Calculated properties

The band of the Zr-Cl stretch of Cl bonded to Zr (mixed with the skeletal bend at Hf bonded to five O; one mode per cell) at the reacting site after the step Hf-O-H* + ZrCl4 → Hf-O-ZrCl3* + HCl (earlier: HfCl4 binds at O-H and loses Cl as HCl, then H2O replaces the grafted group's Cl with OH, releasing HCl (three times)) on hydroxylated α-cristobalite SiO2(101) (single silanols, 4.9 OH/nm²) (cell covering 1.6 square nanometres) was studied in r2SCAN+rVV10 (remark: the product may have lower forms; less sure, as it couples to atoms that were held), where its portion of the band attributable to the stated motion equals 51 %. The band of the scissor of SiH2 bonded to C and Si (mixed with the antisymmetric deformation of SiH3 bonded to Si; one mode per cell) at the reacting site after the step Si2H6(g) → Si2H5* + H* (at the two atoms of one dimer (bare Si and bare C)) on clean Si(001)-(2×1) surface (cell covering 2.4 square nanometres) was studied in r2SCAN+rVV10 (remark: the product may have lower forms), where its portion of the band attributable to the stated motion equals 55 %.